Calculated properties

lone tantalum adatom on bare cubic-phase TaN(100) with a distorted structure, unreacted with the surface | r2SCAN+rVV10 (remark: this method missed its lab check; rests on an intact structure that is metastable against reacting with the surface; the slab's magnetism may be an artefact; a soft, vacancy-free slab, unlike the real crystal) | energy gain on adsorption of an isolated atom, E(slab) + E(free atom) − E(adatom/slab): 5.09 eV
Ti-for-Ta substitution in amorphous Ta75Si25, mean over sites | RPBE on r2SCAN geometries (remark: not checked against measurements; a learned potential made the glass) | substitutional formation energy referenced to bulk Ti and bulk Ta: -0.28 eV
SiI2 adsorbed on Si-terminated TiSi(210) (axes b < c < a) | rev-vdW-DF2 (remark: a bond is so stretched that an adsorbate may be little more than its pieces) | change in zero-point energy upon adsorption: 0.02 eV | Bader net charge Q_ads: -0.85 e | adsorption-induced work function shift Δφ for a surface area of 0.97 nm² per adsorbate: 0.10 eV | upper end of the adsorbate's harmonic vibrational spectrum: 280 cm^-1
the gas-phase dissociative electron attachment e⁻ + Ru(NMe2)3 → Ru(NMe2)2⁻ + NMe2 | ωB97M-V//ωB97X-D3(BJ) (remark: not checked against measurements; a ground state's spin is unsure) | thermodynamic energy threshold E_thr at 0 K: 1.98 eV
Ir(111)-(2×2) with 0.25 ML of O in fcc sites, surface Ir atom (bonded to H and 9 Ir; 1.2 Å below the adsorbate-free surface's top heavy atom) beside intact adsorbed C2H6, coverage 0.98 per nm² | RPBE ΔSCF on r2SCAN+rVV10 geometries | binding energy Eb of the iridium 4f7/2 level with respect to the Fermi energy after calibration to one experimental line: 60.20 eV | Ir 4f7/2 binding energy shift relative to the substrate peak: -0.61 eV
reactant complex of the gas-phase protolysis MoOCl4 + (CH3)3CNH2 → MoO((CH3)3CNH)Cl3 + HCl, singlet | ωB97M-V//ωB97X-D3(BJ) (remark: not checked against measurements) | 298 K enthalpy referenced to the isolated reactants: -92.7 kJ mol⁻¹
bare GaN (10-10) substrate, C atom (bonded to 3 H and C) of intact adsorbed acetic acid, coverage 1.01 per nm² | PBEsol ΔSCF on r2SCAN+rVV10 geometries (remark: its lab check passed, but had no case like this; at best metastable, as a reacted form is lower) | C 1s binding energy (referenced to the vacuum level of the adsorbate-free surface, calibrated to one measured line): 288.94 eV
α-quartz SiO2 [P3221], C on O's site next to interstitial H, charge 0, spin 1/2, about C1 symmetry, nucleus: O with 2 Si at 1.61 Å, 3.3 Å from the atom with the most spin | HSE06 hybrid DFT | Np↑ − Np↓ in the atom's PAW sphere: 0.004 electrons
aqueous Ge-H bond breaking on germanium (GeH(GeH3)F-H cluster) with HF as the etching species, 3 further explicit waters, etchant at 1 mol/L, associative path | r2SCAN-D4/SMD//B3LYP-D4 (remark: this method missed its lab check) | complexation free energy at 25 °C (reactant complex minus separated reactants): 24.0 kJ mol⁻¹ | ΔGIM relative to the sum of the isolated reactants (adduct intermediate, T = 25 °C): 37.3 kJ mol⁻¹ | free energy of the Ge–H cleavage/H-transfer transition state TS2 at 25 °C relative to the reactants at infinite separation: 105.3 kJ mol⁻¹ | ΔGPC relative to isolated reactants (T = 25 °C): -3.4 kJ mol⁻¹
Pmn21-HfO2 (polar orthorhombic) as a freestanding (011) slab 5 cation layers thick, indexed on a 3.4 × 5.1 × 3.8 Å cell, 1×2 cell, with 1 × (O²⁻ added on the positive face and O²⁻ taken off on the negative face) per 87 Å² cell | PBEsol on r2SCAN+rVV10 geometries (remark: not checked against measurements) | bulk energy of the parent phase with respect to monoclinic P21/c bulk: 115.1 meV per cation
diamond-cubic Ge [Fd-3m, #227], F(Ge) | r2SCAN with HSE06 band edges (remark: a further charge may be stable; this method missed its lab check) | upper limit of the stable charge-state range: 0.00 e
aqueous conversion of [Zn(H2P2O7)(H2O)4] (octahedral, singlet, ligand bound by 2 phosphoryl O, protonated at phosphoryl O ×2) to [Zn(H2P2O7)(H2O)5] (octahedral, singlet, ligand bound by 1 phosphoryl O, protonated at phosphoryl O ×2), balanced by liquid water; ligand, in any protonation state: pyrophosphate | ωB97M-V/SMD//B3LYP-D4 with no outer waters (remark: not checked against measurements) | change in standard Gibbs free energy at 25 °C: 11.6 kJ mol⁻¹
gaseous Co(allyl), name: (allyl)cobalt | PBE0-D3(BJ)//ωB97X-D3(BJ) (remark: the singlet is spin-contaminated, so the true gap is probably about twice this) | ΔE(triplet → singlet) excluding zero-point energy: 0.51 eV
a-SiCN:H with 39 at.% H (modeled as Si36N22C28H54), one H2O molecule, at one cell's lowest site, centred 2.09 Å from the nearest atom of the undisturbed glass, closest contact H to N 1.90 Å, at rest | r2SCAN+rVV10 (remark: the glass is a bond-switching model; for the intact gas, which may also react with the glass) | harmonic vibrational frequency of the guest's 7th highest mode with the glass atoms frozen: 210 cm^-1 | harmonic vibrational frequency of the guest's 8th highest mode with the glass atoms frozen: 170 cm^-1 | harmonic vibrational frequency of the guest's 9th highest mode with the glass atoms frozen: 100 cm^-1
reaction Mo(CH2CHCH2)Cp(CO)2* → Mo(CH2CHCH2)Cp(CO)* + CO* on Mo(110) precovered with 1.7 CH2CHCH2 per nm², 1.75 nm² cell | harmonic transition-state theory on RPBE//rev-vdW-DF2 (remark: an adsorbed state may be short-lived; may be too fast, as any rise to the separated fragments isn't counted) | log10 k_fwd (s⁻¹) at 200 °C: 10.8 | log10 k_fwd (s⁻¹) at 300 °C: 11.2 | log10 k_fwd (s⁻¹) at 400 °C: 11.4
CH3CH2CH2CH(ads) → CH3CH2CH2C(ads) + H(ads) on Al-terminated Al3Ti(110) | harmonic transition-state theory on r2SCAN+rVV10//rev-vdW-DF2 (remark: the same calculation in rev-vdW-DF2 missed its lab check on barriers) | log10 k_fwd (s⁻¹) at 200 °C: 8.5 | log10 k_fwd (s⁻¹) at 300 °C: 9.3 | log10 k_fwd (s⁻¹) at 400 °C: 9.9 | log10(k_rev/s⁻¹) at 300 °C, per site at unit coverages: 10.6
gas-phase reaction P(SH)3 → P(SH)2 + SH | PBE0-D3(BJ) (remark: not checked against measurements) | bond dissociation enthalpy at 298 K: 253.5 kJ mol⁻¹ | molar reaction entropy Δ_rS_m at 298 K and 1 bar: 160 J/(mol K)
dissociative electron attachment to gas-phase C5F12 yielding F⁻ and CF3CF2CF2CF2CF2, parent molecule: perfluoropentane | PBE0-D3(BJ)//ωB97X-D3(BJ) (remark: not checked against measurements) | thermodynamic energy threshold E_thr at 0 K: 1.89 eV
gas-phase dissociative electron attachment e⁻ + LaCl2(OiPr) → LaCl(OiPr) + Cl⁻ | PBE0-D3(BJ)//ωB97X-D3(BJ) (remark: not checked against measurements) | thermodynamic energy threshold E_thr at 0 K: 1.68 eV
clean, step-free C49 TiSi2(110) surface terminated by Si, cut with its top layer 0.50 Å above the next (Ti) layer, primitive surface cell | r2SCAN meta-GGA | Δd12/d12: 11.3 %
amorphous WO3 with 4.1 OH per nm² (a model of tungsten's native oxide), reaction C2H5O* → C2H4O + H* at a full inhibitor layer of ethanol (bound by EtOH + OH* → C2H5O* + H2O; 3.4 per nm²), 1.46 nm² cell | transition-state theory on optB88-vdW//r2SCAN+rVV10 (remark: r2SCAN+rVV10 missed its lab check on layers' densities and losses; may be too low, as electrons probably enter the slab's coarsely sampled conduction band; one patch of a glass that a learned potential made; with estimated vibrations) | log10 k_fwd (k_fwd in s⁻¹) at 250 °C: -7.1
Ga substituting for one Ni atom 2.0 Å beneath the (111) surface of ferromagnetic Ni | r2SCAN+rVV10 on rescaled rev-vdW-DF2 geometries (remark: the same calculation in rev-vdW-DF2 missed its lab check on pure metals) | ΔE for host + GaH3(g) → host with Ga replacing one Ni + 3/2 H2(g) + Ni(s, ferromagnetic): -2.55 eV | energy change on moving the impurity to this site from an equivalent site 4.0 Å below the surface: -0.04 eV
amorphous InGaZnO_x (In/Ga/Zn molar ratio 1/3/2), Ga atom (bonded to 4 O at 1.84 to 1.95 Å), defect-free, quenched sample 3 | r2SCAN with semicore states (remark: such values missed their lab check; a learned potential made the glass) | C_Q(⁷¹Ga): 20.3 MHz
AlCl2I adsorbate on the Al/Co-terminated CoAl(110) facet | rev-vdW-DF2 (remark: a pose with a barely broken bond is lower; some starts fell apart, so it may be short-lived) | change in zero-point energy upon adsorption: 0.01 eV | Bader net charge Q_ads: -0.02 e | adsorption-induced work function shift Δφ for a surface area of 0.91 nm² per adsorbate: 0.51 eV | upper end of the adsorbate's harmonic vibrational spectrum: 479 cm^-1